Simulation summary

Heusler GeNi₂Zn was studied in PBE, where its net magnetization equals 0.0 Bohr magnetons per atom. Within r2SCAN+rVV10, tetragonal CaF₈SrZn₂ (space group I-4) is found to have a net magnetization of 0.0 Bohr magnetons per atom. Within PBEsol, cubic AsCa₃N (space group Im-3) is found to have a net magnetization of 0.0 Bohr magnetons per atom. tetragonal Ge₂LaNi₂ (space group I4/mmm) was studied in r2SCAN+rVV10, where its net magnetization equals 0.0 Bohr magnetons per atom. AcPaO4 (space group R-3m) was studied in r2SCAN+rVV10, where its net magnetization equals 0.0 Bohr magnetons per atom. hexagonal As₄BrCsO₆ (space group P6/mmm) was studied in optB86b-vdW, where its net magnetization equals 0.0 Bohr magnetons per atom. Within r2SCAN+rVV10, Zn2GeSe4 (space group I-42m) is found to have a net magnetization of 0.0 Bohr magnetons per atom. Within r2SCAN, cubic Mg₂P₆Rh₇Sc₂ (space group Pn-3m) is found to have a net magnetization of 0.0 Bohr magnetons per atom. Within r2SCAN+rVV10, Cs3AlTe3 (space group P21/c) is found to have a net magnetization of 0.0 Bohr magnetons per atom. Within r2SCAN, Ca26BiS27 (space group I4/mmm) (remark: the magnetic order is undecided) is found to have a net magnetization of 0.0 Bohr magnetons per atom. tetragonal LuMg₂ (space group I4/mmm) was studied in r2SCAN, where its net magnetization equals 0.0 Bohr magnetons per atom. Within r2SCAN+rVV10, CdI2-type I₂Mn is found to have a net magnetization of 0.0 Bohr magnetons per atom. LiBi3O6 (space group R3) was studied in r2SCAN+rVV10, where its net magnetization equals 0.0 Bohr magnetons per atom. Cs6Pb2O5 (space group C2/m) was studied in r2SCAN+rVV10, where its net magnetization equals 0.0 Bohr magnetons per atom. tetragonal BeMgSe₂ (space group I-42d) was studied in r2SCAN+rVV10, where its net magnetization equals 0.0 Bohr magnetons per atom. NdPaN2Se (space group Pnnm) was studied in r2SCAN (remark: 4f moments left out), where its net magnetization equals 0.0 Bohr magnetons per atom. Within HSE06+D3, rhombohedral N₂ThZn (space group R-3m) is found to have a net magnetization of 0.0 Bohr magnetons per atom. cubic CaMgS₂ (space group Fd-3m) was studied in r2SCAN, where its net magnetization equals 0.0 Bohr magnetons per atom. Within r2SCAN, trigonal N₃NaTa₂ (space group P-3m1) is found to have a net magnetization of 0.0 Bohr magnetons per atom. rhombohedral BiO₃Rh (space group R-3) was studied in r2SCAN, where its net magnetization equals 0.0 Bohr magnetons per atom. Within r2SCAN+rVV10, K3Cu3Se2S (space group Pmmn) is found to have a net magnetization of 0.0 Bohr magnetons per atom. Within r2SCAN, trigonal RhSn₄ (space group P3₁21) is found to have a net magnetization of 0.0 Bohr magnetons per atom. Within PBEsol, orthorhombic PtThZn (space group Pnma) is found to have a net magnetization of 0.0 Bohr magnetons per atom. Within r2SCAN, hexagonal Ag₂Ba (space group P6/mmm) is found to have a net magnetization of 0.0 Bohr magnetons per atom. rhombohedral BaF₅La (space group R-3m) was studied in r2SCAN, where its net magnetization equals 0.0 Bohr magnetons per atom. Within r2SCAN+rVV10, monoclinic As₂Fe₂PdSe₄ (space group P2₁/c) is found to have a net magnetization of 0.0 Bohr magnetons per atom. Within r2SCAN, LaRhZn (space group Pnma) is found to have a net magnetization of 0.0 Bohr magnetons per atom. Within r2SCAN, orthorhombic GeLiO₄Sc (space group Pnma) is found to have a net magnetization of 0.0 Bohr magnetons per atom. Sr2GaSbO6 (space group Fm-3m) was studied in r2SCAN, where its net magnetization equals 0.0 Bohr magnetons per atom. trigonal Ir₂RhSn₃Th₃ (space group P3m1) was studied in r2SCAN (remark: the magnetic order is undecided), where its net magnetization equals 0.2 Bohr magnetons per atom. Within r2SCAN+D4, tetragonal BiClO is found to have a net magnetization of 0.0 Bohr magnetons per atom. Within r2SCAN, cubic Ba₂BiPd (space group Fm-3m) is found to have a net magnetization of 0.0 Bohr magnetons per atom.